compound; space group; system; theory; remark; result
ferroelectric Pca2_1 Hf0.5Zr0.5O2(001) film sandwiched between O-terminated IrO2(100) electrodes under short-circuit conditions; -; 8 cation planes thick, ordered alloy, rutile IrO2 strained to fit the film, abrupt single-domain model, polarization counted from cubic fluorite, with 1/2 O removed for each outermost cation at its top interface, polarized away from the top interface; HSE06 band edges on the r²SCAN+rVV10 line-up; this method missed its lab check; "electron barrier (interface that the polarization points away from) 2.83 eV; electron barrier (interface that the polarization points toward) 1.87 eV; hole barrier (interface that the polarization points away from) 2.92 eV; hole barrier (interface that the polarization points toward) 3.87 eV"
H adatom on the Ru(0001) surface with an initial PF3 areal density of 2.9 nm⁻²; -; in-plane cell area 1.02 nm²; rev-vdW-DF2; -; shortest bond from adsorbate H to surface Ru 1.90 Å
gaseous BH3(AsH3); -; name: (arsine)trihydridoboron; binary-encounter-Bethe (BEB) theory on G0W0 levels//ωB97X-D3(BJ); this method missed its lab check; peak total electron-impact ionization cross section 8.73 Å²
a free-standing (101) film of 6 cation layers cut from anatase (I41/amd) TiO2; -; 2×1 cell, bare, doped with 1 Zr for Ti per 39 Å² cell, dopants in the middle layers; r²SCAN on r²SCAN+rVV10 geometries; not checked against measurements; "solution energy (taking up monoclinic ZrO2 and giving off rutile TiO2) 0.612 eV per Zr; magnitude of the change on doping in the vacuum-level step 0.07 eV"
silicon; Fd-3m, #227; Au_i at the 90° Shockley partial, Burgers vector 1/6⟨112⟩, line along ⟨110⟩, glide plane (111), core structure: glide set, with the double-period reconstruction, one defect per 15.4 Å of line; DFT-r2SCAN; this method missed its lab check; "binding energy to the dislocation (positive if they attract, Fermi level 0.07 eV above the valence band) 1.45 eV; binding energy to the dislocation (positive if they attract, Fermi level 0.59 eV above the valence band) 1.49 eV"
reaction cyclo[CH2CHCHCHCHCH]* → C6H6* + H* on Si/Ti-terminated C54-TiSi2(131) (axes a < b < c); -; -; r²SCAN+rVV10//rev-vdW-DF2; not checked against measurements; reaction energy (each species adsorbed separately) -0.33 eV
amorphous mixed oxide of indium, gallium and zinc in the atomic proportions 1:3:6; -; "O atom (bonded to 4 Zn; 2.15 Å from the defect) at an O vacancy (charge +2; the missing O was bonded to 1 Ga and 3 Zn; nearest metals Zn at 2.0 Å, Zn at 2.0 Å, Ga at 2.2 Å, Zn at 2.8 Å and Ga at 3.0 Å)"; DFT-r2SCAN; "such values missed their lab check; a learned potential made the glass; includes a lasting rearrangement of the glass"; "quadrupole coupling C_Q of ¹⁷O 2.19 MHz; field-gradient asymmetry η 0.25"
hafnium silicate; I4_1/amd, #141; N_O–Ti_Hf pair, charge 0, spin 1/2, about Cs symmetry, nucleus: Hf with 7 O at 2.10 to 2.28 Å and 1 N at 2.31 Å, 2.31 Å from the atom with the most spin; DFT-HSE06; the isotropic part lacks core polarization; "isotropic ¹⁷⁷Hf hyperfine coupling a -16.1 MHz; axial ¹⁷⁷Hf hyperfine coupling b (A∥ = a + 2b) -0.55 MHz"